Computed values

Compound, Symmetry, System, Theory, Remark, Result
CaLa2SnO6, #148, -, DD-PBE0, -, calculated largest energy gap near the Fermi level 6.220 eV; calculated gap between the highest occupied and lowest unoccupied levels 6.220 eV
LiTl2TiCl6(10-10) surface, #164, 5.9 Å slab, MS-PBEl, -, CBM depth below vacuum 3.5 eV
PtNi2(001) surface, #141, 11.0 Å slab, r²SCAN, -, workfunction 5.3 eV
zinc blende ZnTe, -, "tin at the zinc position, on 1 of 16 sublattice sites", SevenNet-l3i5 (machine-learned potential), -, ΔE_sub 0.9 eV
Rb2KTlBr4, #10, "chlorine at the bromine position (next to 2 K, 3 Rb and 1 Tl), on 1 of 16 sublattice sites", optB88-vdW, doubtful: it includes the strain energy of another functional's geometry, ΔE_sub -0.3 eV
Bi3SbSe4Cl4, #8, -, r²SCAN+D3(BJ), -, bulk modulus 19 GPa
YMoN3, Cmcm, -, HSE06, -, E_f -0.9 eV/atom
In5Ga3N8, #6, -, r²SCAN, -, unit-cell parameter a 5.928 Å; b 3.395 Å; c 11.06 Å
Fe4Pt3CuNi, #8, -, PET-OMat-S (machine-learned potential), -, polycrystalline shear modulus in the Voigt-Reuss-Hill approximation 70.39 GPa; Young's modulus (Voigt–Reuss–Hill average) 183.2 GPa; highest Γ-point phonon frequency of the simulation cell 238.6 cm^-1; ΔH_mix relative to Fe4Pt3Ni2 (C2/m) and Fe4Pt3Cu2 (C2/m) -1.341 meV per atom; ν (Hill average) 0.301; vL (polycrystal) 4.362 km s⁻¹
four-layer hexagonal BaRuO3, -, "iron at the ruthenium position, on 1 of 8 sublattice sites", r²SCAN+rVV10, "doubtful: the cells may be in different spin or electronic states, so their differences needn't come from the stated change", "near-Fermi-level density of states (DOS, window half-width ≈ 0.4 eV) 0.305 states/eV per atom"
In6Ga2PNAs6, P1, -, AM05, -, calculated band gap 0.0 eV
TaMo3S7Te, P3m1, "neutral Mo interstitial, 36-atom cell, from the pure elements", r²SCAN+rVV10, -, formation enthalpy 2.5 eV
TaV5Si2, P-4m2, -, PET-OMat-S (machine-learned potential), -, atomic volume 14 Å3/atom
Ta3WO6, #146, "vanadium at the tantalum position (site 3 of 3), on 1 of 12 sublattice sites", HSE06, -, net spin magnetic moment per cell 0.000 μ_B; maximum spin magnetic moment on a single atom 2.258 μ_B
Ti3Ta2NbRu6, #164, "zirconium at the tantalum position, on 1 of 8 sublattice sites", PBEsol, -, "near-Fermi-level density of states (DOS, window half-width ≈ 0.4 eV) 1.005 states/eV per atom"
FePSe, #14, -, HSE06, -, calculated largest energy gap near the Fermi level 0.951 eV; calculated gap between the highest occupied and lowest unoccupied levels 0.951 eV